{"compound": "BiSn2Pt9", "space_group": "No. 123", "method": "r2SCAN", "density of states within about 0.4 eV of the Fermi energy [states/eV per atom]": 0.461}
{"compound": "Sn2Ti2ZrS10", "space_group": "No. 12", "system": "two-dimensional crystal, thickness 1 layer", "method": "LDA", "electron affinity [eV]": 6.10}
{"compound": "SrY3In2", "space_group": "Pmc21", "system": "(110) surface, 14.0 Å film", "method": "r2SCAN", "work function [eV]": 3.41}
{"compound": "Ta2CrRu", "space_group": "Fm-3m", "system": "neutral Ru vacancy, 32-atom cell", "method": "r2SCAN", "density of states within about 0.4 eV of the Fermi energy [states/eV per atom]": 0.497}
{"compound": "In3Pt2", "space_group": "No. 164", "system": "gold-for-platinum substitution (Au(Pt)), 1-in-18 replacement", "method": "r2SCAN+SOC", "remark": "doubtful: it includes the strain energy of another functional's geometry", "substitution energy E_sub [eV]": 0.86}
{"compound": "IrCo2Fe13", "space_group": "No. 123", "method": "r2SCAN", "volume per atom [Å³/atom]": 11.8}
{"compound": "(11-20) SnBa2Te3 surface", "space_group": "No. 164", "system": "7.1 Å thin film", "method": "r2SCAN", "electron affinity [eV]": 2.91}
{"compound": "InTi4N2S", "space_group": "No. 187", "system": "neutral sulfur-site vacancy (V(S)), 32-atom supercell", "method": "MS-PBEl", "density of states within about 0.4 eV of the Fermi energy [states/eV per atom]": 0.548}
{"compound": "MoW2TaS8", "space_group": "No. 8", "system": "selenium-for-sulfur substitution (Se(S)) (site 1 of 8), 1-in-32 replacement", "method": "r2SCAN", "density of states within about 0.4 eV of the Fermi energy [states/eV per atom]": 0.234}
{"compound": "(110) MgCa2Ba surface", "space_group": "No. 99", "system": "11.6 Å thin film", "method": "PBEsol", "remark": "doubtful", "density of states within about 0.2 eV of the Fermi energy [states/eV per atom]": 1.338}
{"compound": "Ga2Pt7Ba3", "space_group": "No. 12", "method": "PBEsol", "remark": "doubtful: it relaxed to a cell whose proportions differ from the given one's by over 8%", "bulk modulus K [GPa]": 122}
{"compound": "Ba8CaSe3Te6", "space_group": "P31m", "method": "MS1", "electron band mass [m_0]": 0.40}